First-principles data

According to ωB97M-V//ωB97X-D3(BJ), the gas-phase ion-pair formation e⁻ + NEt3 → CH3CH2N(CH2)CH2CH3⁺ + CH3⁻ + e⁻ (parent molecule: triethylamine) (remark: not checked against measurements) has a thermodynamic threshold (T = 0 K) of 8.57 eV.